Relaxed structures from a DFT study of the reaction Ga-O + NH3 → Ga-NH2 + H-O of one molecule with one Ga-O bond in amorphous InGaZnO4

They can include metastable forms, forms that only their symmetry keeps from distorting, and reference structures, such as a clean host or a free molecule. Many lattices were held, and may come from another functional. Learned potentials proposed many of the starting structures, and made any amorphous part.

A cell of the film after the reaction (15 Ga, 3 H, 15 In, 1 N, 60 O and 15 Zn atoms), relaxed in r2SCAN+rVV10:
109
Lattice="11.1948 -0.2622 -0.1347 -0.2633 10.8024 -0.077 -0.1299 -0.0784 10.6733" pbc="T T T"
O 5.015 0.61 0.044
O 3.617 6.197 -0.027
O -0.097 9.996 0.078
O 7.959 10.292 0.067
O 10.142 1.867 0.188
O 9.453 7.599 0.221
O 3.868 3.061 0.302
O 7.083 2.825 0.391
Ga 2.993 7.899 0.426
Ga 0.039 7.385 0.628
Ga 9.442 9.397 0.667
Zn 8.338 1.313 0.802
Zn 2.679 4.708 0.756
Zn 8.209 6.298 0.837
Ga 5.361 6.407 0.819
Zn 6.336 9.211 0.786
Zn 0.381 1.019 0.943
In 10.45 3.898 1.061
In 3.376 1.118 1.311
O 4.495 8.111 1.443
O 1.545 8.043 1.523
O 6.875 7.407 1.784
O 5.473 4.893 1.862
Ga 7.008 3.744 2.039
O 8.548 4.756 1.971
O -0.173 6.107 1.987
H 6.022 0.366 2.411
N 5.985 10.18 2.441
O 9.595 9.861 2.454
O 8.493 1.716 2.664
O 2.461 4.772 2.725
O 0.987 1.078 2.786
O 3.209 10.451 2.802
O 10.966 3.19 2.926
H 6.811 10.188 3.041
O 3.311 2.353 3.124
Ga 4.502 9.01 3.12
Zn 10.271 1.165 3.243
In 1.569 6.71 3.263
O 6.134 2.861 3.399
Ga 1.54 3.125 3.408
Zn 1.283 10.109 3.406
In 4.507 4.226 3.596
Zn 9.817 5.384 3.597
Ga 6.966 7.135 3.6
O 8.787 7.149 3.945
Ga 9.773 8.717 3.867
O 3.278 7.786 4.037
O 0.403 8.543 4.09
Ga 3.706 1.004 4.376
O 6.165 5.718 4.462
O 5.822 8.366 4.472
In 7.796 2.195 4.565
O 5.364 0.346 4.934
O 8.844 4.196 4.885
O 0.434 5.867 4.857
O 9.949 1.544 5.168
O 2.296 0.063 5.271
O 1.271 3.105 5.278
O 3.642 4.9 5.36
O 9.433 9.586 5.447
Zn 10.488 3.361 5.526
H 5.372 1.091 5.582
In 4.311 6.941 5.725
O 3.945 2.161 5.877
Zn 0.491 7.623 5.905
O 7.698 0.594 6.024
In 7.378 5.143 6.067
In 6.148 9.723 6.088
O 6.622 3.116 6.222
In 1.7 4.88 6.389
Ga 2.578 9.735 6.564
Ga 9.593 0.497 6.69
In 2.05 1.778 6.747
O 2.3 6.807 6.811
O 10.064 6.994 6.782
O 4.219 8.921 6.809
Ga 9.074 8.485 6.889
In 4.665 3.812 7.016
O 5.413 5.845 7.196
O 7.247 8.262 7.169
O 0.998 9.07 7.286
Ga 7.046 1.786 7.522
O -0.148 4.328 7.482
O 0.282 1.31 7.861
O 8.84 1.908 7.929
O 2.701 3.553 7.897
O 2.989 0.247 8.01
O 7.984 5.499 7.978
O 9.282 9.941 8.045
O 6.277 0.154 8.108
In 10.049 5.665 8.364
Zn 6.395 6.928 8.537
Zn 1.797 7.518 8.476
O 5.892 2.956 8.666
In 10.516 2.628 8.937
Zn 7.448 9.794 8.856
In 4.343 10.002 8.968
In 0.727 10.399 8.953
Zn 7.405 4.228 9.458
Zn 2.278 2.801 9.607
O 0.415 6.82 9.601
O 5.848 8.61 9.592
O 2.622 8.893 9.636
O 9.384 4.312 9.879
O 6.545 5.856 10.23
Ga 5.319 2.3 10.3
O 1.835 1.058 10.438
O 0.916 3.841 10.586

A cell of the film with the gas or its products, at a minimum along the reaction's path (15 Ga, 3 H, 15 In, 1 N, 60 O and 15 Zn atoms), relaxed in r2SCAN+rVV10:
109
Lattice="11.1948 -0.2622 -0.1347 -0.2633 10.8024 -0.077 -0.1299 -0.0784 10.6733" pbc="T T T"
O 1.131 4.017 -0.003
O 7.946 10.303 0.043
O 5.065 0.594 0.109
O -0.081 9.968 0.09
O 10.24 1.866 0.158
O 9.451 7.601 0.225
O 7.131 2.79 0.311
O 3.881 3.065 0.313
O 3.735 6.334 0.276
Ga 0.072 7.432 0.628
Ga 3.135 8.074 0.634
Ga 9.429 9.401 0.626
Zn 8.427 1.344 0.651
Zn 2.735 4.749 0.835
Ga 5.496 6.181 0.807
Zn 8.245 6.281 0.846
Zn 6.27 9.215 0.891
Zn 0.431 0.981 0.986
In 10.515 3.93 1.029
In 3.417 1.127 1.357
O 1.576 8.001 1.568
O 6.749 7.304 1.74
O 4.515 8.638 1.666
O 5.573 4.686 1.844
O 8.57 4.73 1.931
O 10.986 5.893 1.851
Ga 7.148 3.537 2.062
O 9.567 9.883 2.423
O 8.481 1.937 2.551
N 6.76 10.307 2.55
H 7.784 10.394 2.579
H 6.636 0.451 2.654
O 2.49 4.784 2.794
O 2.935 10.487 2.763
O 0.873 1.202 2.856
O 10.976 3.333 2.969
Zn 10.225 1.373 3.227
O 3.319 2.346 3.21
In 1.488 6.686 3.29
O 6.108 2.685 3.388
Ga 1.547 3.131 3.444
Ga 4.157 9.077 3.434
H 6.472 9.87 3.424
Zn 1.131 10.225 3.511
In 4.563 4.167 3.61
Zn 9.779 5.36 3.559
Ga 6.874 7.048 3.572
O 8.71 7.139 3.847
Ga 9.697 8.708 3.841
O 0.317 8.579 4.119
O 3.083 7.765 4.235
O 6.174 5.576 4.42
Ga 3.777 1.002 4.477
O 5.749 8.22 4.469
O 4.793 10.519 4.503
In 7.757 2.231 4.604
O 8.829 4.203 4.878
O 0.406 5.875 4.916
O 9.834 1.559 5.167
O 2.251 0.084 5.334
O 1.251 3.072 5.314
O 3.642 4.83 5.386
O 9.284 9.577 5.41
Zn 10.476 3.376 5.514
In 4.247 6.888 5.815
O 7.525 0.582 5.948
Zn 0.461 7.631 5.937
O 4.041 2.014 6.003
In 7.374 5.159 6.077
In 5.987 9.722 6.065
O 6.621 3.158 6.236
In 1.684 4.852 6.417
Ga 9.454 0.45 6.649
Ga 2.548 9.719 6.587
In 2.062 1.757 6.788
O 9.996 6.997 6.757
O 2.296 6.737 6.919
Ga 8.972 8.464 6.864
O 4.157 8.865 6.894
In 4.656 3.775 7.023
O 5.415 5.817 7.217
O 7.148 8.262 7.159
O 0.99 9.025 7.334
Ga 6.925 1.742 7.475
O -0.178 4.305 7.482
O 0.267 1.287 7.876
O 8.739 1.839 7.899
O 2.688 3.527 7.922
O 8 5.49 7.975
O 9.197 9.924 8.01
O 6.218 0.108 8.107
O 2.959 0.205 8.068
In 10.057 5.672 8.356
Zn 6.391 6.922 8.55
Zn 1.838 7.518 8.562
O 5.852 2.917 8.657
In 10.447 2.572 8.862
Zn 7.378 9.751 8.856
In 4.324 9.979 9.023
In 0.75 10.407 8.976
Zn 7.444 4.157 9.41
O 0.392 6.826 9.605
Zn 2.243 2.824 9.659
O 5.825 8.577 9.667
O 2.643 8.866 9.732
O 9.422 4.254 9.836
O 6.623 5.779 10.178
Ga 5.325 2.284 10.314
O 1.854 1.063 10.48

A cell of the film with the gas or its products, at a minimum along the reaction's path (15 Ga, 3 H, 15 In, 1 N, 60 O and 15 Zn atoms), relaxed in r2SCAN+rVV10:
109
Lattice="11.1948 -0.2622 -0.1347 -0.2633 10.8024 -0.077 -0.1299 -0.0784 10.6733" pbc="T T T"
O 1.138 4.01 0.009
O 5.071 0.58 0.1
O -0.087 9.97 0.101
O 7.944 10.312 0.056
O 10.252 1.861 0.153
O 3.727 6.322 0.237
O 9.454 7.605 0.231
O 7.125 2.794 0.321
O 3.89 3.05 0.327
Zn 8.444 1.359 0.647
Ga 0.066 7.42 0.635
Ga 3.116 8.054 0.624
Ga 9.423 9.403 0.643
Zn 2.752 4.741 0.834
Ga 5.485 6.236 0.82
Zn 8.245 6.284 0.841
Zn 6.251 9.227 0.902
Zn 0.441 0.978 0.988
In 10.519 3.919 1.037
In 3.429 1.109 1.36
O 1.569 7.987 1.575
O 6.786 7.329 1.747
O 4.521 8.527 1.674
O 5.564 4.731 1.85
O 8.573 4.738 1.932
O 10.985 5.881 1.861
Ga 7.133 3.573 2.056
H 6.847 0.603 2.335
O 9.524 9.882 2.444
O 8.492 1.958 2.547
N 6.676 10.416 2.5
H 7.682 10.293 2.689
O 2.957 10.438 2.733
O 2.496 4.763 2.797
O 0.88 1.174 2.86
O 10.985 3.307 2.973
Zn 10.22 1.334 3.224
O 3.329 2.321 3.218
In 1.489 6.663 3.294
O 6.111 2.712 3.382
Ga 1.552 3.102 3.447
Ga 4.162 9.034 3.43
H 6.149 10.353 3.381
Zn 1.161 10.199 3.503
In 4.561 4.176 3.61
Zn 9.774 5.365 3.564
Ga 6.881 7.057 3.578
O 8.715 7.135 3.878
Ga 9.699 8.704 3.853
O 0.318 8.571 4.122
O 3.069 7.752 4.248
O 6.186 5.577 4.425
Ga 3.798 1.001 4.494
O 5.729 8.202 4.477
O 4.798 10.501 4.495
In 7.766 2.249 4.593
O 8.838 4.205 4.887
O 0.407 5.859 4.922
O 9.838 1.552 5.162
O 2.275 0.076 5.324
O 1.267 3.059 5.319
O 3.647 4.823 5.393
O 9.279 9.572 5.421
Zn 10.49 3.369 5.498
In 4.253 6.881 5.82
O 7.516 0.585 5.926
Zn 0.463 7.618 5.938
O 4.061 2 6.024
In 7.382 5.165 6.084
In 6.003 9.704 6.058
O 6.627 3.163 6.235
In 1.689 4.841 6.426
Ga 9.44 0.441 6.638
Ga 2.548 9.705 6.583
In 2.073 1.748 6.798
O 10.001 6.991 6.766
O 2.298 6.729 6.924
Ga 8.977 8.457 6.876
O 4.163 8.862 6.891
In 4.663 3.776 7.032
O 5.417 5.814 7.227
O 7.152 8.25 7.161
O 0.989 9.019 7.333
Ga 6.923 1.738 7.463
O -0.177 4.296 7.481
O 0.282 1.283 7.89
O 8.738 1.828 7.89
O 2.696 3.52 7.931
O 8 5.491 7.986
O 9.193 9.924 8.013
O 6.224 0.099 8.095
O 2.962 0.193 8.065
In 10.059 5.66 8.36
Zn 6.392 6.922 8.558
Zn 1.835 7.509 8.565
O 5.86 2.911 8.659
In 10.444 2.563 8.856
Zn 7.381 9.758 8.87
In 4.326 9.971 9.012
In 0.754 10.398 8.984
Zn 7.435 4.165 9.421
O 0.391 6.819 9.612
Zn 2.242 2.816 9.669
O 5.826 8.58 9.675
O 2.638 8.867 9.733
O 9.42 4.242 9.841
O 6.614 5.79 10.192
Ga 5.327 2.273 10.311
O 1.866 1.052 10.485

A cell of the film after the reaction (15 Ga, 3 H, 15 In, 1 N, 60 O and 15 Zn atoms), relaxed in r2SCAN+rVV10:
109
Lattice="11.1948 -0.2622 -0.1347 -0.2633 10.8024 -0.077 -0.1299 -0.0784 10.6733" pbc="T T T"
O 4.909 0.672 -0.025
O 1.004 3.933 -0.025
O 3.605 6.23 0.065
O -0.069 10.007 0.063
O 8.019 10.241 0.123
O 10.099 1.853 0.227
O 9.519 7.531 0.222
O 3.838 3.112 0.397
O 7.032 2.77 0.461
Ga 3.052 7.974 0.547
Ga 0.085 7.24 0.643
Ga 9.512 9.327 0.678
Zn 8.306 1.269 0.85
Zn 2.604 4.766 0.801
Zn 8.252 6.204 0.766
Zn 0.365 1.008 0.94
Ga 5.362 6.391 0.869
Zn 6.461 9.082 0.855
In 10.418 3.841 1.11
In 3.318 1.149 1.345
H 5.688 0.216 1.541
O 4.589 8.105 1.524
O 1.55 7.923 1.554
O 6.989 7.358 1.74
O 8.533 4.711 1.99
O 5.509 4.934 1.978
O -0.129 6.016 2.023
Ga 6.987 3.716 2.077
N 5.823 10.395 2.173
O 2.931 10.249 2.42
O 9.681 9.826 2.465
O 8.421 1.659 2.729
H 6.719 0.195 2.786
O 0.926 1.194 2.806
O 2.429 4.695 2.783
O 10.892 3.245 3.058
Ga 4.409 9.263 3.105
Zn 10.205 1.139 3.284
O 3.343 2.255 3.273
In 1.643 6.732 3.333
Zn 1.287 10.204 3.446
O 6.117 2.915 3.501
Ga 1.482 3.044 3.468
Ga 7.167 7.106 3.54
In 4.431 4.202 3.592
Zn 9.932 5.295 3.618
H 6.962 9.486 3.641
O 8.976 7.069 3.884
Ga 9.872 8.685 3.888
O 3.473 7.764 4.07
O 0.508 8.569 4.155
O 6.598 8.774 4.191
Ga 3.884 1.071 4.617
In 7.802 2.305 4.632
O 6.141 6.042 4.614
O 4.643 10.399 4.643
O 0.517 5.888 4.915
O 8.845 4.256 4.952
O 9.896 1.541 5.21
O 2.29 0.135 5.287
O 1.285 3.059 5.348
O 3.664 4.815 5.407
O 9.43 9.579 5.437
Zn 10.474 3.338 5.579
In 4.275 6.866 5.831
O 7.547 0.642 5.955
Zn 0.48 7.619 5.978
O 4.109 2.015 6.146
In 7.381 5.261 6.122
In 6.036 9.778 6.1
O 6.666 3.235 6.291
In 1.693 4.841 6.443
Ga 2.611 9.725 6.511
Ga 9.529 0.458 6.695
In 2.056 1.748 6.828
O 10.014 6.995 6.789
Ga 8.945 8.447 6.83
O 2.332 6.733 6.892
O 4.209 8.839 6.892
O 7.121 8.172 7.011
In 4.686 3.807 7.084
O 5.379 5.814 7.299
O 1.059 9.026 7.3
Ga 6.975 1.784 7.493
O -0.175 4.299 7.52
O 0.247 1.263 7.9
O 8.782 1.847 7.929
O 2.694 3.537 7.942
O 2.984 0.188 8.024
O 7.979 5.571 8.045
O 9.142 9.891 8.002
O 6.259 0.142 8.124
In 10.048 5.668 8.386
Zn 1.875 7.497 8.544
Zn 6.382 6.946 8.575
O 5.901 2.96 8.711
Zn 7.423 9.83 8.914
In 10.454 2.58 8.951
In 4.345 9.977 8.994
In 0.811 10.376 8.973
Zn 7.387 4.217 9.441
O 0.447 6.763 9.595
O 5.898 8.615 9.614
Zn 2.243 2.853 9.665
O 2.642 8.886 9.708
O 9.355 4.286 9.897
Ga 5.266 2.346 10.33
O 6.504 5.806 10.254
O 1.803 1.11 10.436

A cell of the film with the gas or its products, at a minimum along the reaction's path (15 Ga, 3 H, 15 In, 1 N, 60 O and 15 Zn atoms), relaxed in r2SCAN+rVV10:
109
Lattice="11.1948 -0.2622 -0.1347 -0.2633 10.8024 -0.077 -0.1299 -0.0784 10.6733" pbc="T T T"
O 1.086 3.982 0.025
O -0.139 10.075 0.081
O 5.026 0.611 0.189
O 10.118 1.894 0.255
O 3.856 3.105 0.371
O 3.709 6.397 0.364
O 9.487 7.676 0.412
O 7.828 10.273 0.381
O 7.077 2.815 0.511
Ga 0.098 7.441 0.705
Ga 3.14 8.15 0.717
Ga 5.477 6.182 0.838
Zn 8.25 6.314 0.845
Ga 9.465 9.472 0.801
Zn 8.339 1.356 0.919
Zn 2.691 4.774 0.864
Zn 6.32 9.058 0.859
Zn 0.391 1.065 0.967
In 10.486 3.943 1.12
In 3.325 1.142 1.423
O 1.588 8.061 1.65
O 4.569 8.816 1.637
O 6.747 7.32 1.761
O 5.535 4.752 1.925
O 8.609 4.83 2.007
O -0.143 6.15 2.046
H 5.644 0.47 2.245
Ga 7.17 3.697 2.186
O 9.663 10.038 2.565
O 0.939 1.266 2.812
O 8.415 1.992 2.753
O 2.453 4.793 2.823
O 2.959 10.466 2.858
O 10.955 3.313 3.054
N 5.692 0.744 3.233
O 3.366 2.388 3.236
Zn 10.214 1.332 3.311
H 6.003 1.741 3.275
In 1.532 6.716 3.367
Ga 1.553 3.108 3.477
Ga 4.225 9.075 3.488
H 6.417 0.149 3.646
Zn 9.796 5.519 3.627
Ga 6.918 7.36 3.624
Zn 1.138 10.307 3.594
O 6.279 3.23 3.744
In 4.473 4.329 3.664
O 8.757 7.289 3.878
Ga 9.772 8.831 3.956
O 6.098 8.942 4.04
O 3.347 7.563 4.164
O 0.383 8.603 4.178
Ga 3.893 0.962 4.447
O 6.021 6.104 4.643
In 7.883 2.399 4.806
O 8.856 4.409 4.987
O 0.427 5.917 4.981
O 4.167 10.118 5.155
O 9.872 1.633 5.279
O 1.273 3.117 5.348
O 2.097 0.216 5.376
Zn 10.527 3.497 5.476
O 3.651 4.811 5.497
O 9.432 9.666 5.561
O 7.413 0.65 5.945
O 4.135 1.997 5.978
In 4.228 6.836 6.016
Zn 0.52 7.698 6.018
In 7.335 5.366 6.135
In 6.024 9.693 6.126
O 6.764 3.286 6.443
In 1.69 4.838 6.501
Ga 2.771 9.814 6.506
Ga 9.635 0.48 6.787
In 2.086 1.759 6.781
O 7.142 8.024 6.845
O 10.079 7.072 6.857
Ga 8.938 8.457 6.901
O 2.276 6.707 7.002
In 4.716 3.705 7.072
O 4.232 8.691 7.186
O 1.182 9.081 7.325
O 5.394 5.73 7.391
Ga 6.963 1.722 7.533
O -0.172 4.302 7.554
O 0.23 1.246 7.921
O 2.717 3.481 7.945
O 8.773 1.776 7.988
O 3.073 0.255 8.064
O 8.03 5.596 8.052
O 9.077 9.866 8.107
O 6.28 0.086 8.19
In 10.093 5.693 8.406
Zn 6.423 6.938 8.57
Zn 1.876 7.591 8.605
O 5.9 2.877 8.77
In 10.445 2.594 8.954
In 0.876 10.397 8.999
Zn 7.431 9.886 9.064
In 4.361 9.975 9.068
Zn 7.432 4.182 9.397
O 5.963 8.58 9.616
Zn 2.268 2.843 9.683
O 0.417 6.883 9.669
O 2.644 8.939 9.817
O 9.401 4.29 9.901
O 6.622 5.774 10.24
Ga 5.315 2.306 10.426
O 1.848 1.092 10.485

A cell of the film with the gas or its products, at a minimum along the reaction's path (15 Ga, 3 H, 15 In, 1 N, 60 O and 15 Zn atoms), relaxed in r2SCAN+rVV10:
109
Lattice="11.1948 -0.2622 -0.1347 -0.2633 10.8024 -0.077 -0.1299 -0.0784 10.6733" pbc="T T T"
O 5.036 0.624 0.116
O 1.107 3.968 0.066
O -0.13 10.064 0.052
O 10.151 1.87 0.235
O 7.841 10.222 0.323
O 7.118 2.776 0.435
O 3.887 3.111 0.371
O 3.736 6.359 0.375
O 9.504 7.624 0.366
Ga 0.123 7.402 0.689
Ga 3.162 8.119 0.697
Zn 6.345 8.952 0.782
Ga 9.477 9.424 0.756
Zn 8.379 1.306 0.85
Zn 2.687 4.777 0.887
Ga 5.5 6.124 0.856
Zn 8.281 6.264 0.875
Zn 0.426 1.042 0.962
In 10.497 3.925 1.114
In 3.39 1.166 1.401
O 1.598 8.078 1.619
O 4.596 8.773 1.587
H 5.985 0.26 1.78
O 6.772 7.28 1.77
O 5.6 4.698 1.947
O 8.602 4.756 2.012
O -0.105 6.132 2.038
Ga 7.178 3.57 2.161
O 9.622 9.98 2.526
O 8.46 1.95 2.694
N 6.062 0.162 2.802
O 0.923 1.254 2.823
O 2.491 4.812 2.844
O 3.011 10.555 2.856
H 7.013 -0.143 3.019
H 6.024 1.144 3.144
O 10.952 3.327 3.055
O 3.348 2.396 3.243
Zn 10.238 1.315 3.291
In 1.606 6.775 3.365
Ga 4.426 9.286 3.419
Ga 1.544 3.163 3.481
Zn 1.163 10.278 3.534
O 6.162 2.866 3.586
Zn 9.87 5.431 3.633
Ga 6.954 7.221 3.63
In 4.537 4.245 3.683
O 8.797 7.198 3.863
Ga 9.765 8.773 3.914
O 3.371 7.762 4.147
O 0.393 8.615 4.145
O 6.092 8.706 4.222
Ga 3.659 1.041 4.542
O 6.071 5.899 4.57
In 7.836 2.336 4.735
O 8.842 4.324 4.967
O 0.458 5.953 4.95
O 4.293 10.336 5.104
O 9.861 1.593 5.241
O 2.076 0.225 5.374
O 1.248 3.118 5.354
Zn 10.487 3.421 5.548
O 3.639 4.847 5.453
O 9.407 9.614 5.511
In 4.248 6.876 5.902
O 7.509 0.612 5.972
O 4.01 2.096 6.015
Zn 0.543 7.726 5.998
In 7.346 5.291 6.137
In 6.062 9.684 6.129
O 6.673 3.233 6.341
In 1.68 4.87 6.462
Ga 2.811 9.842 6.463
Ga 9.488 0.454 6.714
In 2.019 1.79 6.848
O 10.122 7.067 6.873
O 7.172 8.011 6.896
Ga 8.964 8.436 6.888
O 2.313 6.727 6.96
In 4.664 3.772 7.088
O 4.254 8.738 7.09
O 5.4 5.772 7.323
O 1.213 9.1 7.293
Ga 6.942 1.757 7.518
O -0.17 4.294 7.546
O 3.085 0.263 8.042
O 0.243 1.255 7.958
O 8.753 1.826 7.956
O 2.683 3.546 7.975
O 8.046 5.53 8.038
O 9.07 9.89 8.056
O 6.275 0.117 8.171
In 10.108 5.682 8.411
Zn 6.442 6.911 8.549
Zn 1.886 7.587 8.565
O 5.89 2.928 8.73
In 10.44 2.569 8.941
Zn 7.423 9.874 9.016
In 4.361 9.973 9.035
In 0.901 10.39 8.987
Zn 7.465 4.163 9.433
O 5.955 8.571 9.551
Zn 2.269 2.852 9.701
O 0.455 6.856 9.652
O 2.669 8.911 9.789
O 9.432 4.28 9.903
O 6.636 5.77 10.233
Ga 5.329 2.315 10.374
O 1.884 1.079 10.489

A cell of the film with the gas or its products, at a minimum along the reaction's path (15 Ga, 3 H, 15 In, 1 N, 60 O and 15 Zn atoms), relaxed in r2SCAN+rVV10:
109
Lattice="11.1948 -0.2622 -0.1347 -0.2633 10.8024 -0.077 -0.1299 -0.0784 10.6733" pbc="T T T"
O 1.108 3.961 -0.026
O -0.137 10.074 0.053
O 5.069 0.618 0.176
O 10.149 1.887 0.238
O 3.856 3.096 0.336
O 3.723 6.382 0.293
O 7.825 10.278 0.339
O 9.496 7.698 0.363
O 7.112 2.862 0.48
Ga 0.104 7.455 0.639
Ga 3.145 8.126 0.652
Zn 8.346 1.362 0.837
Zn 2.709 4.762 0.828
Ga 5.503 6.201 0.78
Zn 8.271 6.355 0.845
Ga 9.462 9.489 0.768
Zn 0.423 1.054 0.949
Zn 6.306 9.1 0.851
In 10.512 3.962 1.079
In 3.398 1.129 1.408
O 1.594 8.09 1.586
O 4.561 8.773 1.6
O 6.749 7.328 1.743
O 5.53 4.736 1.828
O 8.66 4.863 1.963
O -0.103 6.161 1.98
Ga 7.225 3.741 2.188
O 9.648 10.059 2.531
O 8.427 2.039 2.647
H 5.95 1.35 2.686
O 0.963 1.259 2.794
O 2.473 4.797 2.794
O 3.031 10.469 2.844
O 10.987 3.313 2.992
O 3.392 2.397 3.228
Zn 10.218 1.383 3.261
In 1.54 6.741 3.294
Ga 1.569 3.097 3.443
H 6.223 -0.048 3.477
Ga 4.249 9.031 3.452
N 5.85 0.9 3.595
In 4.495 4.36 3.614
Zn 9.83 5.466 3.636
Ga 6.948 7.355 3.608
Zn 1.177 10.339 3.578
O 6.416 3.55 3.827
O 8.787 7.279 3.821
Ga 9.787 8.832 3.903
O 6.117 8.938 4.011
O 3.354 7.536 4.126
O 0.415 8.647 4.128
Ga 3.986 0.923 4.355
In 7.6 2.002 4.601
O 5.992 6.174 4.665
O 8.877 4.35 4.935
O 0.447 5.975 4.916
O 4.177 10.068 5.141
O 9.754 1.55 5.204
O 2.194 0.294 5.334
O 1.222 3.076 5.314
O 3.662 4.745 5.498
O 9.465 9.61 5.535
Zn 10.371 3.349 5.559
H 5.267 2.203 5.774
O 4.317 1.979 5.928
In 7.278 5.117 5.991
In 4.217 6.818 5.988
Zn 0.527 7.73 5.963
O 7.53 0.491 6.099
In 6.012 9.627 6.129
O 6.601 3.068 6.356
In 1.63 4.838 6.379
Ga 2.803 9.831 6.484
Ga 9.49 0.434 6.74
In 1.926 1.725 6.777
O 10.124 7.075 6.854
O 7.153 8.034 6.907
Ga 8.953 8.43 6.882
O 2.285 6.659 6.976
In 4.629 3.8 7.241
O 4.233 8.675 7.188
O 1.214 9.095 7.263
O 5.381 5.733 7.384
O -0.167 4.255 7.51
Ga 6.982 1.709 7.611
O 0.199 1.213 7.935
O 2.655 3.404 7.891
O 8.012 5.443 7.908
O 3.079 0.295 8.015
O 8.782 1.818 7.995
O 9.061 9.853 8.086
O 6.25 0.104 8.231
In 10.069 5.653 8.335
Zn 6.476 6.917 8.51
Zn 1.864 7.569 8.552
O 5.884 2.913 8.78
In 10.47 2.58 8.954
Zn 7.405 9.818 9.031
In 0.88 10.368 8.983
In 4.349 9.977 9.068
Zn 7.466 4.188 9.41
O 0.401 6.873 9.606
O 5.931 8.561 9.615
Zn 2.272 2.781 9.667
O 2.626 8.935 9.763
O 9.43 4.296 9.868
O 6.676 5.816 10.19
Ga 5.343 2.322 10.445
O 1.893 1.039 10.484

A cell of the film after the reaction (15 Ga, 3 H, 15 In, 1 N, 60 O and 15 Zn atoms), relaxed in r2SCAN+rVV10:
109
Lattice="11.1948 -0.2622 -0.1347 -0.2633 10.8024 -0.077 -0.1299 -0.0784 10.6733" pbc="T T T"
O 5.245 0.559 -0.003
O 2.245 1.045 0.004
O 1.172 3.903 0.053
O -0.082 10.11 0.083
O 10.216 1.868 0.325
O 3.74 6.414 0.337
O 9.516 7.705 0.347
O 7.875 10.317 0.331
O 3.99 3.078 0.412
O 7.164 2.875 0.48
Ga 0.116 7.454 0.682
Ga 3.154 8.156 0.697
Ga 5.514 6.24 0.803
Zn 6.312 9.188 0.843
Ga 9.507 9.508 0.753
Zn 8.394 1.384 0.916
Zn 2.764 4.745 0.858
Zn 8.288 6.38 0.906
Zn 0.579 1.078 1.024
In 10.551 3.946 1.121
In 3.765 1.007 1.51
O 1.604 8.064 1.624
O 4.551 8.909 1.599
O 6.749 7.405 1.729
O 5.551 4.835 1.923
O 8.633 4.843 1.996
O -0.136 6.173 2.024
Ga 7.16 3.758 2.16
O 9.653 10 2.533
O 8.393 1.978 2.758
O 2.459 4.835 2.812
O 0.842 1.302 2.927
O 2.858 10.394 2.91
H 6.08 0.195 3.047
N 5.372 0.932 3.035
H 5.864 1.826 3.143
O 10.936 3.401 3.098
Zn 10.169 1.342 3.304
O 3.287 2.451 3.368
In 1.535 6.742 3.352
Ga 1.512 3.116 3.509
Ga 4.198 9.092 3.474
In 4.449 4.354 3.637
Zn 9.845 5.44 3.629
Ga 6.907 7.375 3.595
Zn 1.068 10.358 3.647
O 6.296 3.338 3.738
O 8.746 7.229 3.844
Ga 9.753 8.773 3.894
O 6.084 8.969 3.99
O 3.358 7.569 4.163
O 0.379 8.616 4.191
Ga 3.874 0.949 4.386
O 6.01 6.145 4.647
In 7.842 2.425 4.759
O 8.861 4.397 5.017
O 0.461 5.946 4.99
O 4.199 10.163 5.167
O 9.88 1.631 5.284
O 2.139 0.287 5.407
O 1.255 3.134 5.395
O 3.692 4.76 5.537
O 9.366 9.618 5.482
Zn 10.495 3.476 5.574
O 7.49 0.66 5.925
In 4.257 6.837 5.992
Zn 0.553 7.725 6.016
O 4.253 1.939 6.079
In 7.342 5.387 6.122
In 6.079 9.675 6.052
O 6.726 3.291 6.414
In 1.706 4.852 6.51
Ga 2.799 9.812 6.488
Ga 9.361 0.435 6.642
H 4.401 1.236 6.747
In 1.95 1.773 6.837
O 7.173 7.986 6.794
O 10.141 7.09 6.894
Ga 8.965 8.437 6.875
O 2.317 6.713 6.991
O 4.277 8.684 7.143
In 4.732 3.807 7.184
O 1.232 9.12 7.336
O 5.426 5.785 7.409
Ga 7.005 1.786 7.544
O -0.131 4.291 7.579
O 3.215 0.3 7.995
O 8.81 1.798 7.974
O 2.761 3.436 7.985
O 8.068 5.571 8.04
O 9.035 9.909 8.008
O 6.301 0.105 8.063
O 0.43 1.301 8.202
In 10.126 5.678 8.412
Zn 6.504 6.953 8.575
Zn 1.887 7.578 8.589
O 5.957 2.914 8.762
In 10.489 2.557 9.004
In 4.434 9.928 8.998
Zn 7.442 9.94 9.045
In 1.048 10.401 9.099
Zn 7.507 4.205 9.462
O 6.032 8.593 9.593
O 0.462 6.854 9.666
Zn 2.371 2.711 9.765
O 2.695 8.927 9.771
O 9.473 4.268 9.906
O 6.688 5.806 10.246
Ga 5.416 2.291 10.404
